Computed values

When the sulfur vacancy (V_{S}) in Mg6SeS5 (C2/m) (Wyckoff site 4g, x = 0, y = 0.33, z = 0) is calculated with DD-RSH-CAM (remark: further charges may be stable), the (2+/+) defect level above the top of the valence band is 2.63 eV, the (2+/+) defect level below the bottom of the conduction band is 1.50 eV, the (+/0) defect level above the top of the valence band is 2.91 eV and the (+/0) defect level below the bottom of the conduction band is 1.23 eV.
When a lead dopant on a thallium site (Pb_{Tl}) in thallium bismuth sulfide (TlBiS2) (R-3m) is calculated with HSE06, the (+/0) defect level above the top of the valence band is 0.83 eV and the (+/0) defect level below the bottom of the conduction band is 0.00 eV.
We ran HSE06 on the vacancy–silicon complex (V_{Al}–Si_{Al}) in alpha-alumina (remark: Si_Al–v_Al(+3) can rearrange into a lower defect; the host may rearrange around Si_Al–v_Al(+3); Si_Al–v_Al(+2) can rearrange into a lower defect; the host may rearrange around Si_Al–v_Al(+2); Si_Al–v_Al can rearrange into a lower defect) and found that its (3+/2+) defect level above the top of the valence band is 0.20 eV and its (3+/2+) defect level below the bottom of the conduction band is 7.90 eV.
We ran HSE06 on a hydrogen interstitial defect (H_{i}) in CaGaO4B (Ccc2) and found that its (+/−) defect level above the top of the valence band is 4.49 eV and its (+/−) defect level below the bottom of the conduction band is 1.36 eV.
When magnesium on the indium site (Mg_{In}) in InMg2AgSe4 (Cm) is calculated with r2SCAN+rVV10 with HSE06 band edges (remark: further charges may be stable), the (0/−) defect level above the top of the valence band is 0.43 eV and the (0/−) defect level below the bottom of the conduction band is 0.72 eV.
When the fluorine vacancy (V_{F}) in TaZnO3F (P-1) is calculated with HSE06 (remark: further charges may be stable), the (+/−) defect level above the top of the valence band is 4.69 eV and the (+/−) defect level below the bottom of the conduction band is 1.29 eV.
When a chromium dopant on an antimony site (Cr_{Sb}) in SrSb2F12 (P-1) is calculated with HSE06, the (+/0) defect level above the top of the valence band is 1.15 eV, the (+/0) defect level below the bottom of the conduction band is 6.09 eV, the (0/−) defect level above the top of the valence band is 3.40 eV, the (0/−) defect level below the bottom of the conduction band is 3.85 eV, the (−/2−) defect level above the top of the valence band is 6.23 eV and the (−/2−) defect level below the bottom of the conduction band is 1.01 eV.
When the silicon vacancy (V_{Si}) in Li3NaSiO4 (I41/a) is calculated with HSE06 (remark: further charges may be stable), the (2−/3−) defect level above the top of the valence band is 4.06 eV, the (2−/3−) defect level below the bottom of the conduction band is 2.42 eV, the (3−/4−) defect level above the top of the valence band is 4.32 eV and the (3−/4−) defect level below the bottom of the conduction band is 2.15 eV.